| Compound | Space group | Case | Theory | Remark | Result |
|---|---|---|---|---|---|
| zincblende BP | No. 216 | antimony at the boron position (Sb_{B}), charge state q = 0 | HSE06 (partly with r2SCAN force constants) + T-matrix and Boltzmann transport | the same calculation in r2SCAN missed its lab check; rough, as it's largely extrapolated to long waves; rough, as its electronic state depends on the k-points | lattice thermal conductivity κ_L (300 K, 1e21 defects/cm³) 33.0 W/(m·K) |
| acid dissociation [PO2(OH)2]⁻ ⇌ [PO3(OH)]²⁻ + H⁺ in aqueous solution | - | - | DLPNO-CCSD(T)/CBS//B3LYP-D4 plus ωB97M-V/SMD solvation with no outer waters and a literature proton hydration energy | the same calculation in ωB97M-V/SMD missed its lab check; the method's mean absolute error on like measurements is 4.4 log units | acidity constant pK_a at 25 °C 13.8 |
| amorphous mixed oxide of indium, gallium and zinc in the atomic proportions 1:3:2 | - | O atom (bonded to 1 In, 1 Ga and 1 Zn; 3.87 Å from the defect) at interstitial H (charge -1; as a hydroxyl; nearest metals Ga at 2.3 Å, Zn at 2.6 Å, Ga at 2.7 Å, Zn at 2.9 Å and Zn at 3.3 Å) | DFT (r2SCAN) | such values missed their lab check; a learned potential made the glass; metals trap two of the electrons, and in HSE06 such forms are almost never as stable as charge +1 | ¹⁷O quadrupolar coupling constant C_Q 5.39 MHz; η (EFG) 0.26 |
| TiN (100), bare | - | reaction Ru(EtCp)(dmpd) → Ru(dmpd)* + EtCp* (Ru(EtCp)(dmpd) = (2,4-dimethylpentadienyl)(ethylcyclopentadienyl)ruthenium), A = 1.16 nm² per cell | RPBE//r2SCAN+rVV10 | r2SCAN+rVV10 missed its lab check on barriers; a higher saddle may lie on the way; a lower path may exist; crowded by its periodic images | E_TS relative to the separated reactants 2.96 eV |
| amorphous InGaZnO4 (cooled at 3 K/ps) | - | O atom (bonded to 3 In and 1 Zn at 2.07 to 2.25 Å), defect-free, quenched sample 3 | r2SCAN with semicore states | such values missed their lab check; a learned potential made the glass | ¹⁷O quadrupolar coupling constant C_Q -1.73 MHz |
| wurtzite AlN | - | arsenic at the aluminum position (As_{Al}), charge -3, spin 1/2, about C1 symmetry, nucleus: Al with 4 N at 1.84 to 1.92 Å, 2.73 Å from the atom with the most spin | hybrid DFT (HSE06) | this charge is never the stable one; the isotropic part lacks core polarization | aluminum-27 A-tensor principal value closest to zero -6.14 MHz; intermediate-magnitude principal value of the ²⁷Al hyperfine tensor -9.67 MHz; principal ²⁷Al hyperfine coupling of largest magnitude -10.4 MHz |
| hydroxylated (-111) surface of monoclinic HfO2 with 2.3 terminal and 2.3 bridging OH groups per nm² | - | Cl atom (bonded to Mo) of intact adsorbed MoO2Cl2, areal coverage of 0.76 per square nanometer | PBEsol ΔSCF on r2SCAN+rVV10 geometries | its lab check passed, but had no case like this | Cl 2p3/2 XPS peak position on a binding-energy scale zeroed at the adsorbate-free surface's vacuum level and calibrated with one measured line 204.07 eV |
| short-circuited V(001)/KNbO3(001)/V(001) capacitor with a tetragonal P4mm film | - | 17 cation planes thick, ending in NbO2, bcc V strained to fit the film, abrupt single-domain model, at the interface that the polarization points toward | r2SCAN+rVV10 | not checked against measurements; the electrode is strained by up to 5.8% | height of the first electrode layer above the film's outermost cations 1.93 Å; buckling of the first electrode layer 0.00 Å; Bader charge per unit area of the electrode half nearer the interface 3.90 e/nm²; average Bader charge of the film's outermost O atoms -1.26 e; height of the film's outermost O atom relative to its last cation plane -0.03 Å |
| Sc5Pd4Si6 | No. 71 | r2SCAN-optimized geometry with lattice parameters a < b < c | hybrid DFT (HSE06) | - | (ρ₀λ)_a, constant mean free path 25.0 ×10⁻¹⁶ Ω m²; resistivity–mean free path product for transport along b, constant-λ approximation 46.4 ×10⁻¹⁶ Ω m²; ρ₀λ product along c (constant mean free path approximation) 60.6 ×10⁻¹⁶ Ω m²; ρλ (constant λ, from direction-averaged σ) 38.4 ×10⁻¹⁶ Ω m² |
| dried amorphous SiO2, with strained, exposed Si and 1.4 free OH per nm² | - | Si atom (in H6NSi2; bonded to 3 H and N; one of 2 alike) of reacted trisilylamine (split into H6NSi2 (on Si) and SiH3 (on O)), coverage 0.69 per nm² | PBEsol ΔSCF on r2SCAN+rVV10 geometries | not checked against measurements; one small patch, and a learned potential made the glass; the surface is metastable, as it has a lower form; other products may be lower | ΔE_B(Si 2p3/2) relative to gaseous SiH3(NSi2H6) (reference Si bound to 3 H and N) -0.26 eV |
| gaseous GaMe2(iBu) | - | name: isobutyldimethylgallium | r2SCAN-D4//ωB97X-D3(BJ) | not checked against measurements | adiabatic ionisation potential (AIP) 7.76 eV |
| OH-terminated amorphous Al2O3 (7.2 OH nm⁻²) | - | bis(tert-butylimido)bis(dimethylamido)molybdenum adsorbed on a full inhibitor layer of bis(dimethylamino)dimethylsilane (bound by SiMe2(NMe2)2 + H* → SiC4H12N* + C2H7N; 1.8 per nm²), less one molecule per cell,, supercell area 1.11 nm², p_gas = 10 Pa | transition-state theory on HSE06-D3(BJ)//r2SCAN+rVV10 | not checked against measurements; crowded by its periodic images; it binds more strongly between the inhibitors; one patch of a glass that a learned potential made; rates may be too high at low temperature; the slab has a lower form; with estimated vibrations | base-10 logarithm of the equilibrium fractional coverage of the intact adsorbate at 250 °C, without reactions -3.6 |
| an antiparallel bilayer of HfSe2 in AbC AcB stacking | - | under a vertical pressure of 8 GPa, sites lettered from the bottom, anions in capitals | rev-vdW-DF2 with spin-orbit coupling | not checked against measurements | ΔV (electrostatic potential averaged over atomic sites, top layer − bottom layer) 70.4 mV |
| the reaction Ru(tmm)(CO)2* → Ru(tmm)(CO)* + CO* on Al-terminated RuAl(100) | - | tmm: trimethylenemethane | RPBE//rev-vdW-DF2 | a bond is so stretched that an adsorbate may be little more than its pieces; the barrier may be far too high, as the path may not begin at the reactant's lowest pose | activation energy (E_a) relative to the adsorbed reactant state 1.56 eV |
| polar orthorhombic ZrO2 (space group 29) with cation-site Sr at 3.12% and compensating O vacancies on 1.56% of the O sublattice | - | stress-free, one Zr31SrO63 SQS, monodomain, 1 = long axis, 3 = polarization direction with fluorite as the nonpolar reference | hybrid DFT (HSE06) | not checked against measurements | e33 -1.31 C/m2; e31 -1.83 C/m2; e32 -1.84 C/m2; e15 -0.33 C/m2; e24 0.56 C/m2 |
| P at the (10-11)[1-210] symmetric tilt grain boundary in hcp Ru | - | one solute atom per 0.66 nm² | DFT (r2SCAN) | only its sign was checked against measurements | free-surface minus interface segregation energy per solute atom (Rice-Wang, negative = embrittling), with the solute at its as-cleaved surface site -1.26 eV; W_sep(segregated) − W_sep(clean), as-cleaved solute position -0.31 J m-2 |
| SrIr2B2 | No. 70 | r2SCAN-optimized geometry with lattice parameters a < b < c | DFT (PBEsol) | - | (ρ₀λ)_a, constant mean free path 40.9 ×10⁻¹⁶ Ω m²; resistivity–mean free path product for transport along b, constant-λ approximation 26.8 ×10⁻¹⁶ Ω m²; ρ₀λ product along c (constant mean free path approximation) 58.0 ×10⁻¹⁶ Ω m²; ρλ (constant λ, from direction-averaged σ) 38.0 ×10⁻¹⁶ Ω m² |
| c-Si | - | substitutional antimony impurity (Sb_{Si}), lowest formation energy configuration for each q | DD-r2SCAN | - | charge-state +1 relaxation volume, Fermi level pinned to the valence band edge 11.8 Å3; relaxation volume at charge +1, Fermi level at the bottom of the conduction band 9.1 Å3; strain derivative of the defect formation energy, dE_f/dε, for biaxial tension in the (001) plane, q = +1, E_F at the VBM -92 meV/%; formation energy change per unit tensile strain under [110] uniaxial stress, q = +1, E_F at the valence band maximum -43 meV/% |
| H–Y pair (neutral atoms, isolated) | - | unrestricted formalism, lowest electronic state obtained | scalar-relativistic r2SCAN | - | 2M_S at R = 0.8 Å 0.00; 2M_S at R = 0.9 Å 0.00; 2M_S at R = 1 Å 0.00; 2M_S at R = 1.1 Å 0.00; 2M_S at R = 1.2 Å 0.00; 2M_S at R = 1.3 Å 0.00 |
| amorphous mixed oxide of indium, gallium and zinc in the atomic proportions 2:3:1 | - | In atom (bonded to 6 O; 3.78 Å from the defect) at interstitial H (charge -1; as H on metal; nearest metals In at 1.8 Å, Ga at 1.8 Å, Zn at 2.8 Å, Ga at 3.0 Å and In at 3.1 Å) | DFT (r2SCAN) | such values missed their lab check, which had only other elements; a learned potential made the glass; usually not the lowest form at this charge | quadrupole coupling constant C_Q of ¹¹⁵In 190 MHz; η (EFG) 0.26 |
| a-Ga-Zn-O (cation ratio Ga:Zn = 1:1) | - | O atom (neighbours Ga at 1.75 Å (which has 3 O), Ga at 1.78 Å (4 O); 3.68 Å from the defect) at an O vacancy holding one H (charge 0; as H on metal; the missing O was bonded to 2 Ga and 2 Zn; nearest metals Zn at 1.9 Å, Ga at 2.1 Å, Ga at 2.1 Å, Zn at 2.3 Å and Zn at 3.2 Å) | LAK on r2SCAN geometries | not checked against measurements; a learned potential made the glass; this form is never the stable one in HSE06 | ¹⁷O a_iso -27.1 MHz; ¹⁷O HFC tensor principal value of least magnitude -1.3 MHz; principal ¹⁷O HFCC (middle in magnitude) -2.4 MHz; ¹⁷O hyperfine coupling A_zz (largest-magnitude principal value) -77.7 MHz |
| amorphous mixed oxide of indium, gallium and zinc in the atomic proportions 1:1:4 | - | Zn atom (bonded to 4 O; 2.79 Å from the defect) at an O vacancy (charge +2; the missing O was bonded to 4 Zn; nearest metals Zn at 2.0 Å, Zn at 2.1 Å, Zn at 2.2 Å, Zn at 2.8 Å and Zn at 3.3 Å) | DFT (r2SCAN) | such values missed their lab check; a learned potential made the glass | ⁶⁷Zn NMR quadrupolar coupling parameter C_Q 17.3 MHz; η (EFG) 0.89 |
| gaseous Ge(allyl)Me3 | - | name: (allyl)trimethylgermane | ωB97M-V without VV10//ωB97X-D3(BJ) | not checked against measurements | mean static electronic polarizability volume α′ 16.1 Å3 |
| amorphous mixed oxide of indium, gallium and zinc in the atomic proportions 3:1:2 | - | In atom (neighbours O at 2.08, 2.10, 2.13, 2.16, 2.21 and 2.47 Å; nearest metal In at 3.12 Å; 5.01 Å from the defect) at an O vacancy (charge +1; the missing O was bonded to 2 In, 1 Ga and 1 Zn; nearest metals In at 1.7 Å, In at 1.9 Å, Ga at 2.2 Å, Zn at 3.0 Å and Ga at 3.4 Å) | DFT (r2SCAN) | a learned potential made the glass; it may ionize in a larger cell; this form is never the stable one in HSE06 | l = 0 component of the spin population in the atom's PAW augmentation sphere 0.002 electrons; p-orbital spin population in the atom's PAW sphere 0.001 electrons; d-orbital spin population in the atom's PAW sphere 0.001 electrons |